Computed values

formula & space group & method & spin Hall conductivity (HSE06) [ħ/e S/cm] & HSE06 spin Hall conductivity with spin polarization parallel to the spin current [ħ/e S/cm] \\
\hline
BiAlGeO6 & P312 & HSE06, intrinsic part, bands filled at 300 K & 2 & 1 \\